Ra2CePdO6 in Fm-3m by r2SCAN meta-GGA -> formation energy -2.5 eV/atom
triclinic Rb3TiF6 (rubidium titanium fluoride) in P-1 by r2SCAN+U -> E_above_hull 0.0 meV per atom, D_calc 3.69 g/cm³
LaAuGaAl2 in Imm2 by r2SCAN meta-GGA -> unscreened free-electron (Drude) plasma energy 4.21 eV, smallest principal value of unscreened ħω_p 3.99 eV, lowest plasmon energy 13.22 eV, −Re(ε)/Im(ε) at a wavelength of 633 nm 0.19, solar absorptance at zero transmittance 40 %, visible light transmission (VLT) through a 10 nm film 20 %
monoclinic C3Ge3Sc4Ti2 in C2/c by r2SCAN meta-GGA -> Ti–C nearest-neighbor distance 2.10 Å, Sc–C nearest-neighbor distance 2.29 Å, shortest Ge–Ge bond length 2.68 Å